Compound, System, Functional, Remark, Result
surface reaction (CH₃)₂NNH₂(ads) → CH₃N(CH₂)NH₂(ads) + H(ads) on Ru(0001) precovered with 1.9 ethylcyclopentadienyl groups per nm², surface cell area 1.59 nm², rev-vdW-DF2, this method missed its lab check on clean surfaces' barriers, "intrinsic activation energy of the surface step, from the adsorbed reactant 0.72 eV"
dissociation of adsorbed NH₃ into adsorbed NH₂ and H on O-precovered Mo(110) (10.7 O atoms per nm²), surface cell area 1.12 nm², rev-vdW-DF2, "this method missed its lab check on clean surfaces' barriers; the layer has a lower arrangement that the search missed; the barrier may be too high, as the path starts above the reactants' lowest state", "intrinsic activation energy of the surface step, from the adsorbed reactant 1.20 eV; ΔEa,app (covered − clean), with gas-phase reference states 0.18 eV"